Simulation summary

formula; system; theory; remark; quadrupole interaction constant C_Q of the ⁷¹Ga nucleus [MHz]
amorphous InGaZnO4; "Ga atom (bonded to 4 O; 3.34 Å from the defect) at an O vacancy holding one H (charge -1; as H on metal; the missing O was bonded to 1 In, 1 Ga and 2 Zn; nearest metals Ga at 2.0 Å, In at 2.1 Å, Zn at 2.3 Å, Zn at 2.4 Å and In at 3.6 Å)"; LAK on r2SCAN geometries; "such values missed their lab check; a learned potential made the glass; it may ionize in a larger cell; metals trap two of the electrons, and in HSE06 such forms are almost never as stable as charge +1"; -17.3